First-principles data

AuAl2 (space group Fm-3m), Cu diffusion by exchange with a vacancy, Al-substitutional, in a pair with V_Al, rich limits at Δμi = 0 or zero vacancy formation energy, whichever is reached first, without other compounds / r²SCAN (remark: this method missed its lab check; an upper bound; diffusion in real samples may be far faster) / Au-rich activation energy for diffusion via equilibrium vacancies: 2.17 eV / Al-rich activation energy for diffusion via equilibrium vacancies: 2.89 eV
ZrSi2 (space group Cmcm), Ru diffusion by exchange with a vacancy, on Zr's site, paired with a Zr vacancy, axes c < a < b, rich limits from the pure elements or spontaneous vacancy formation, competing phases ignored / r²SCAN (remark: this method missed its lab check; diffusion in real samples may be far faster) / Zr-rich activation energy for diffusion via equilibrium vacancies: 6.67 eV / Si-rich activation energy for diffusion via equilibrium vacancies: 5.09 eV
Ti2CN (space group I41/amd), Ta migration by the vacancy mechanism, an ordered alloy, on Ti's site, paired with a vacancy of Ti / optB86b-vdW on r2SCAN geometries (remark: the same calculation in r2SCAN missed its lab check; diffusion in real samples may be far faster) / Ea for diffusion, equilibrium cv, vs. bulk Ti: 10.41 eV
HfB2 (space group P6/mmm), Bi diffusion by exchange with a vacancy, Hf-substitutional, in a pair with V_Hf, rich limits at Δμi = 0 or zero vacancy formation energy, whichever is reached first, without other compounds / RPBE on r2SCAN geometries (remark: the same calculation in r2SCAN missed its lab check; may not be converged with the cell's size; an upper bound; diffusion in real samples may be far faster) / Hf-rich activation energy for diffusion via equilibrium vacancies: 9.56 eV / B-rich activation energy for diffusion via equilibrium vacancies: 6.63 eV
ScAl (space group Pm-3m), Be diffusion by exchange with a vacancy, Al-substitutional, in a pair with V_Al, rich limits at Δμi = 0 or zero vacancy formation energy, whichever is reached first, without other compounds / PBEsol on r2SCAN geometries (remark: the same calculation in r2SCAN missed its lab check; the whole cell distorts, so it may depend on the cell's size; an upper bound; diffusion in real samples may be far faster) / Sc-rich activation energy for diffusion via equilibrium vacancies: 3.23 eV / Al-rich activation energy for diffusion via equilibrium vacancies: 4.16 eV
V2N (space group P-31m), Zr diffusion by exchange with a vacancy, at a V lattice site with a paired V vacancy, rich limits bounded by the pure elements or by spontaneously forming vacancies, no competing compounds included / RPBE on r2SCAN geometries (remark: the same calculation in r2SCAN missed its lab check; diffusion in real samples may be far faster) / V-rich activation energy for diffusion via equilibrium vacancies: 4.74 eV / N-rich activation energy for diffusion via equilibrium vacancies: 3.47 eV
ZrC (space group Fm-3m), K migration by the vacancy mechanism, on Zr's site, paired with a vacancy of Zr, rich limits set by the pure elements or spontaneous vacancies, ignoring other compounds / PBEsol on r2SCAN geometries (remark: the same calculation in r2SCAN missed its lab check; a lower path may be missing; diffusion in real samples may be far faster) / Zr-rich activation energy for diffusion via equilibrium vacancies: 7.94 eV / C-rich activation energy for diffusion via equilibrium vacancies: 6.97 eV
TiSi (space group Pnma), Zn diffusion by exchange with a vacancy, substituting for Si, with an Si vacancy partner, cell setting b < c < a, rich conditions bounded by the elemental phases or by spontaneous vacancy formation, other compounds neglected / RPBE on r2SCAN geometries (remark: the same calculation in r2SCAN missed its lab check; diffusion in real samples may be far faster) / Ti-rich activation energy for diffusion via equilibrium vacancies: 3.85 eV / Si-rich activation energy for diffusion via equilibrium vacancies: 5.33 eV